SO2 adsorbed on the bare (0001) facet of Co, adsorbed as the whole molecule, 1.19 per square nanometre | r2SCAN+rVV10 | d_min(O_ads-Co_surf) 2.00 angstrom | d_min(S_ads-Co_surf) 2.17 angstrom | largest change in sulfur-oxygen bond length on adsorption 0.212 angstrom